Simulation summary

step from cyclo[C(C)CHCHC(CC)CHCH]* and O* (initial state) to cyclo[C(C)CCHC(CC)CHCH]* and OH* (final state) on the Ru(0001) facet / RPBE//rev-vdW-DF2 (remark: the barrier may be too low, as DFT didn't follow the whole path) / activation energy Ea (reference: reactants adsorbed separately): 1.98 eV
alpha-Al2O3 (space group R-3c), Si on Al's site, charge -1, no free-carrier scattering, 1e20 defects/cm³, averaged over directions / HSE06 (partly with r2SCAN force constants) + T-matrix and Boltzmann transport (remark: the same calculation in r2SCAN missed its lab check on dopants that give free carriers; the defect's scattering is probably a little low) / lattice thermal conductivity suppression (1 − κL/κL,0) at 300 K: 27 % / increase in thermal resistivity at 300 K: 10 m K/kW